Calculated properties

Within GFN1-xTB (tight binding), GaAl5As6 (Pmm2) (+1.2% biaxial strain in the (001) plane) is found to have a cell volume per atom of 22.2 A^3/atom. Within GGA-PBEsol, La₂YBiO₄Te₂ (Amm2) ([010] axis strained uniaxially by -3%) is found to have a directional harmonic mean hole mass ⟨1/mh*⟩⁻¹ of 0.557 mₑ, a strain energy of 7.958 meV/atom and a uniaxial tensile stress (negative in compression) of -4.132 GPa. Within GGA-PBEsol, Mg2InVO6 (R3) is found to have an elastic constant C13 of 73.81 GPa, an elastic constant C33 of 210.9 GPa, an elastic constant C44 of 58.16 GPa, a ν (Hill average) of 0.293, a longitudinal sound velocity vl (polycrystalline) of 6.893 km/s and a polycrystalline transverse sound velocity of 3.731 km/s. Within HSE12s, Mg₆Ni₂Ag (P3̄m1) (at the lattice parameters of Mg₆Ir₂Ag) is found to have a calculated VBM–CBM gap of 0.00 eV. Within PET-OMat-S (machine-learned potential), RePd5Ge (P4/mmm) (remark: without LO-TO splitting) is found to have a highest-frequency Γ mode without LO–TO splitting of 235 cm⁻¹. Within r²SCAN, CuZnP2O7 (C2) is found to have a cell volume per atom of 10.8 A^3/atom. Within r2SCAN+D4, In₆AlPSb₆ (Imm2) (remark: doubtful: it includes the strain energy of another functional's geometry) is found to have an enthalpy of formation of -0.23 eV per atom. MnWCr10 (P-1) was studied in GGA-PBEsol, where its DOS near EF (about ±0.4 eV) equals 0.932 states/eV per atom, its G_VRH equals 130.2 GPa, its Young's modulus E in the Hill approximation equals 339.1 GPa, its ν (Hill average) equals 0.302, its longitudinal sound velocity vl (polycrystalline) equals 7.091 km/s and its polycrystalline transverse sound velocity equals 3.778 km/s.